Computed values

Calculations on a Ga atom occupying a Ge lattice site (Ga_Ge) (site 2 of 5) in ordered Ge0.625Si0.375 [P3m1] (5% Ga doping) with DFT-PBEsol yield a computed energy separation between the highest filled and lowest empty states of 0.000 eV.